Calculated properties

copper zinc oxide (CuZnO<sub>2</sub>), thin film exposing the (110) face, ~8 Å slab cut parallel to {110} of the tetragonal parent structure, with Pb occupying the outermost Cu sites; DFT-LDA; total magnetic moment per atom 0.13 μB/atom
Ni2P in P-62m, (10-10) surface, 5.0 Å film; GGA-PBEsol; mean nearest-neighbour (NN) spacing 2.214 Å; film thickness t from the outermost nuclear positions 3.505 Å; shortest interatomic distance d<sub>min</sub> 2.197 Å
Tl<sub>3</sub>NSe<sub>2</sub>S in Cm, No. 8; PET-MAD-S 1.6 (machine-learned potential) (remark: doubtful: it relaxed to a cell whose proportions differ from the given one's by over 8%); heat of formation 0.04 eV/atom
barium zirconium titanium oxide (Ba<sub>2</sub>ZrTiO<sub>6</sub>) in P4mm, No. 99, neutral V<sub>O</sub> center (next to 2 Zr), 40 atoms per supercell, pure elements as reference; DFT-LDA; ΔE<sub>f</sub> 7.04 eV